DFT results

PET-OMAD-S (machine-learned potential) run on ordered Ge0.1Si0.9 (space group R3m), neutral Si vacancy defect (site 7 of 9), 40-atom simulation cell, Ge-rich chemical potentials finished: formation energy E_f = 2.52 eV
r2SCAN+rVV10 run on Al2CoO4 (space group Fd-3m), neutral Al vacancy defect, 28-atom supercell, referenced to the pure elements (remark: doubtful: it includes the strain energy of another functional's geometry) finished: formation energy E_f = 8.97 eV